DFT results

## In4PbGe3Te4 [Pm]
optB88-vdW results
remark: doubtful: it includes the strain energy of another functional's geometry
formation energy from the elements: -0.14 eV atom⁻¹

## rhodium cobalt germanide Rh2CoGe [#139]
RPA@PBEsol results
remark: doubtful: it includes the strain energy of another functional's geometry
formation energy from the elements: -0.28 eV atom⁻¹

## titanium tantalum germanide TiTa2Ge2 [#127]
SCAN results
formation energy from the elements: -0.48 eV atom⁻¹

## strontium copper lead antimonide SrCu2PbSb2 [#164]
HSE06 results
formation energy from the elements: -0.42 eV atom⁻¹

## indium gallium sulfide InGa2S4 [#6]
MACE-MPA-0 (machine-learned potential) results
remark: doubtful: it includes the strain energy of another functional's geometry
formation energy from the elements: -0.50 eV atom⁻¹

## rubidium cesium niobium oxide Rb2CsNbO4 [#39]
vdW-DF2 results
remark: doubtful: it includes the strain energy of another functional's geometry
formation energy from the elements: -2.48 eV atom⁻¹

## Mg-Ni compound MgNi5 [#65]
optPBE-vdW results
remark: doubtful: it includes the strain energy of another functional's geometry
formation energy from the elements: -0.05 eV atom⁻¹

## Zr3TiSe8 [Cmmm]
SCAN results
remark: doubtful: it includes the strain energy of another functional's geometry
formation energy from the elements: -1.31 eV atom⁻¹